First-principles data

formula & case & method & result \\
\hline
aqueous [Zn(C$_7$H$_6$N$_2$)(OH)(H$_2$O)$_2$]⁺ ion & tetrahedral, singlet, ligand bound by 1 ring N, protonated at ring N; ligand, in any protonation state: benzimidazole & B3LYP-D4/C-PCM with 12 explicit outer waters & average distance between Zn and the coordinating ring N of the ligand 2.000 angstrom; average Zn–O(hydroxide) bond length 1.938 angstrom; mean Zn–O(aqua) distance 2.024 angstrom; number of hydrogen bonds donated to outer-sphere water molecules 5; no. of H-bonds accepted from outer H₂O 3 \\
aqueous [Zn(CH2N5)2(H2O)4] & octahedral, singlet, ligand bound by 2 ring N; ligand, in any protonation state: 5-aminotetrazolate & B3LYP-D4/C-PCM with 12 explicit outer waters & average distance between Zn and the coordinating ring N of the ligand 2.103 angstrom; mean Zn–O(aqua) distance 2.201 angstrom; number of hydrogen bonds donated to outer-sphere water molecules 6; no. of H-bonds accepted from outer H₂O 7 \\